Calculated properties

r2SCAN run on MnLa2LiSe5 (Cmc21) finished: abs(C_Q) for Mn = 18.9 MHz, highest Mn NQR frequency = 5.56 MHz
r2SCAN+rVV10 run on C11H14N4 (P-1) finished: electron DOS mass m_de = 10 m_e, N_c at 300 K = 8.4e+20 per cm³, gap to the next-higher conduction band = 0.10 eV, valence-band hole effective mass = 7.9 m_e, m_dh* = 8.5 m_e, effective DOS N_v (T = 300 K) = 6.2e+20 per cm³
r2SCAN+rVV10 run on In2ZnS4 (P2/m) finished: electron effective mass along a direction 2° from [001] = 0.23 m_e, conduction-band effective mass normal to that direction = 0.20 m_e
r2SCAN run on AgPdY4 (F-43m) finished: bare conduction-electron plasma energy E_p = 1.24 eV, first (lowest) plasmon energy = 11.76 eV, quasi-static Q_LSPR (−ε_1/ε_2) at 633 nm = 0.02, solar-weighted absorptance of an optically thick sample = 43 %, visible light transmittance of a 10 nm film = 22 %, ⟨ε_2^inter⟩ (800–2500 nm) = 34